Calculated properties

| Crystal | Case | Theory | Remark | Result |
|---|---|---|---|---|
| amorphous Al2O3 with 7.2 F per nm² | surface Al atom (bonded to 4 O and F; 6.3 Å below the adsorbate-free surface's top heavy atom) beside reacted AlMe3 (split into C2H6Al (on F) and CH3 (on Al)), coverage 0.90 per nm² | r²SCAN ΔSCF on r²SCAN+rVV10 geometries | its lab check passed, but had no case like this; one small patch, and a learned potential made the glass; the surface is metastable, as it has a lower form; its calibration, in a metal, may not carry over; other products may be lower | aluminum 2p3/2 ionisation energy referred to the adsorbate-free surface's vacuum level after calibration against a single measured line 80.75 eV |
| bare Al(111) | surface Al atom (bonded to 9 Al, and to Al of the adsorbate; 0.1 Å above the adsorbate-free surface's top heavy atom) beside intact adsorbed AlCl3, coverage 0.91 per nm² | r²SCAN ΔSCF on r²SCAN+rVV10 geometries | its lab check passed, but had no case like this | BE(Al 2p3/2) relative to the Fermi edge with single-line experimental calibration 72.41 eV; binding energy offset of the aluminum 2p3/2 photoemission peak from the substrate's own peak -0.24 eV; initial-state component of the Al 2p3/2 binding energy shift with respect to the substrate line -0.25 eV; Al 2p3/2 XPS shift due to final-state effects, measured from the substrate's own peak 0.01 eV |
| bare RuAl(110) | surface Al atom (bonded to 6 Ru and 2 Al, and to F of the adsorbate; 0.1 Å above the adsorbate-free surface's top heavy atom; one of 2 alike) beside intact adsorbed MoF6, coverage 1.00 per nm² | RPBE ΔSCF on r²SCAN+rVV10 geometries | its lab check passed, but had no case like this; partly dissociated, with a bond stretched by over 18%; its calibration, in a metal, may not carry over; at best metastable, as a reacted form is lower | BE(Al 2p3/2) relative to the Fermi edge with single-line experimental calibration 72.45 eV |
| clean NiAl(110) | surface Al atom (bonded to 6 Ni and 4 Al, and to N of the adsorbate; level with the adsorbate-free surface's top heavy atom) beside intact adsorbed Co(CO)3(NO), surface concentration Γ = 1.08 nm⁻² | r²SCAN ΔSCF on r²SCAN+rVV10 geometries | its lab check passed, but had no case like this; its calibration, in a metal, may not carry over | BE(Al 2p3/2) relative to the Fermi edge with single-line experimental calibration 72.41 eV |